First-principles data

| Crystal | Functional | Remark | Nearest-neighbor Al distance at the step foot [angstrom] | Magnitude of the Hirshfeld spin moment at the step's foot [Bohr magnetons] |
|---|---|---|---|---|
| a single Ti adatom at an A step (with a square microfacet) of Al(111) | r²SCAN+rVV10 | the adatom is metastable, as it's lower once it enters or rearranges the surface | 2.68 | 1.68 |